First-principles data

crystal; symmetry; method; mean Bader atomic volume of scandium [Å^3]; mean Bader atomic volume of zinc [Å^3]; mean Bader atomic volume of indium [Å^3]
Sc8Zn2In; C2/m; DFT-r2SCAN; 16.4; 32.1; 41.5